Crystal; Case; Theory; Remark; Outward kinetic energy left to the Cl once it has escaped (estimated after a recoil of 5.208 eV) [eV]
initially clean Cu(100) surface with Cl at a coverage of 3.9 × 10¹⁴ cm⁻²; recoil ejection of Cl from the surface, topmost Cl, bonded to 4 Cu atoms of the slab, initial velocity along the outward normal, 1.01 nm² supercell, T = 0 K; r2SCAN molecular dynamics; not checked against measurements; 1.61